DFT-PBEsol gives CdHgZn2S4 in Cm (-3% biaxial strain in the (100) plane) a conduction-band effective mass of 0.10 m0.

DFT-r2SCAN gives Sc2GaN3 in P-3m1 (+2.4% biaxial strain in the (0001) plane) a conduction-band effective mass of 0.44 m0.

DFT-PBEsol gives BaSrFeH6 in F-43m, No. 216 a conduction-band effective mass of 1.43 m0.

r2SCAN+rVV10 gives Si2CO6 in C222 a conduction-band effective mass of 0.53 m0.

DFT (LDA) gives In2Ga3B3N8 in Pm, No. 6 a conduction-band effective mass of 0.30 m0.

DFT-PBEsol predicts that MgZnO2 in C2/m, No. 12 (-3.6% uniaxial strain along [100], other dimensions held) has a conduction-band effective mass of 0.29 m0.

DFT-PBE gives Ba2ZrTiO6 in Fm-3m, No. 225 (at 10 GPa) a conduction-band effective mass of 0.60 m0.

LAK predicts that GeHfO4 in P312, No. 149 has a conduction-band effective mass of 0.63 m0.

DFT-PBE gives Hf4Sn2SiGeO16 in Pmmm, No. 47 (+1% uniaxial strain along [010], other dimensions held) a conduction-band effective mass of 0.34 m0.

DFT-PBE gives ScGa2Al2N5 in P-1, No. 2 a conduction-band effective mass of 0.50 m0.

DFT-PBE gives Cu2HgHfS4 in I-42m a conduction-band effective mass of 0.44 m0.

DFT-PBEsol predicts that Pb2HfTiO6 in P4mm, No. 99 (remark: doubtful) has a conduction-band effective mass of 0.95 m0.

DFT (LDA) predicts that K2CaC2O6 in R-3m has a conduction-band effective mass of 1.06 m0.

r2SCAN+rVV10 gives Hf2SnGeO8 in Immm, No. 71 a conduction-band effective mass of 0.37 m0.

DFT-PBE gives NaLiMn2O4 in P2, No. 3 a conduction-band effective mass of 1.61 m0.

Experimentally, HgS (sphalerite, F-43m) has an electron mass of 0.045 m_e. mBJ gives wurtzite mercury sulfide a conduction-band effective mass of 0.09 m0.